First-principles data

Formula, System, Functional, C-H distance in the transition state (breaking bond) [Å], Magnitude of the transition state's imaginary frequency (rigid slab) [cm-1], Net Bader charge on the adsorbate in the transition state [e], Zero-point correction to the forward barrier [eV]
reaction chd* → cyclo[CH2CHCHCHCHCH]* + H* on Ru(0001) precovered with 9.8 O per nm², "1.02 nm² cell, chd: 1,3-cyclohexadiene", rev-vdW-DF2, 1.52, 904, 0.04, -0.15
dissociation of adsorbed CHF₂ into adsorbed CF₂ and H on Rh(111), -, rev-vdW-DF2, 1.35, 174, -0.27, -0.12
dissociation of adsorbed CH₂CCH₂ into adsorbed CH₂CCH and H on Ir(211), -, rev-vdW-DF2, 1.33, 158, -0.30, -0.12
reaction PhEt* → cyclo[C(CHCH3)CHCHCHCHCH]* + H* on Mo(111), PhEt: ethylbenzene, rev-vdW-DF2, 1.56, 969, -1.30, -0.13